Calculated properties

At the r2SCAN molecular dynamics level, the recoil ejection of HfF2 from the surface of a-HfO$_2$ with OH at 6.7 per nm², then fluorine-substituted (F for OH, 3.3 per nm²) (kick along the outward normal to the group HfF2 as a whole with ligands that it shared with its neighbours, which has 4 Hf-O and 1 F-Hf bonds to the surface and whose Hf lies 1.91 Å below the highest atom, 1.19 nm² cell at 0 K, one trajectory after a recoil of 13.9 eV, the departing fragment being the kicked atoms with any ligands that hung on them, less any that have broken away) (remark: may be off, as the trajectory didn't conserve energy well; a learned potential made the glass) shows a magnetic moment within the departing fragment's atomic spheres (at 14.8 fs) of 0.00 μB, a magnetic moment within the departing fragment's atomic spheres (at 31.3 fs) of 0.00 μB, a magnetic moment within the departing fragment's atomic spheres (at 50.8 fs) of 0.00 μB, a magnetic moment within the departing fragment's atomic spheres (at 74.8 fs) of 0.00 μB, a magnetic moment within the departing fragment's atomic spheres (at 110.8 fs) of 0.00 μB and a magnetic moment within the departing fragment's atomic spheres (at 175.3 fs) of 0.00 μB.